First-principles data

Within Boltzmann equation in r2SCAN, cesium iron aluminum fluoride (CsFeAl$_2$F$_9$) [C2/c] (temperature: 300) (remark: without scattering by spins) is found to have an orientationally averaged κ$_{lat}$ at 300 K from r2SCAN of 2.45 W/(m K), a lowest directional κ$_L$ at 300 K (r2SCAN, phonon BTE) of 1.98 W/(m K) and a max/min LTC anisotropy at 300 K (DFT-r2SCAN + BTE) of 1.48.
Within DFT-r2SCAN, 4H-GaN (temperature: 300) is found to have a maximum directional lattice thermal conductivity at 300 K from the Boltzmann transport equation with r2SCAN of 183.93 W/(m K), an average LTC at 300 K excluding isotope scattering, from r2SCAN Boltzmann transport calculations of 243.70 W/(m K), a proportion of heat-carrying phonon scattering due to four-phonon interactions in an r2SCAN BTE calculation at 300 K of 5.4 %, a κ-weighted median phonon MFP (r2SCAN, BTE, 300 K) of 288.0 nm, a BTE-calculated LTC along the a axis at 300 K using r2SCAN of 183.93 W/(m K) and a lattice thermal cond. κ$_{latt}$ ∥ b (T = 300 K, r2SCAN, Boltzmann eq.) of 183.93 W/(m K). In experiments on GaN (wurtzite, P63mc), the thermal conductivity is 215 W/(m K) (in the basal plane, low defect density, natural isotopes).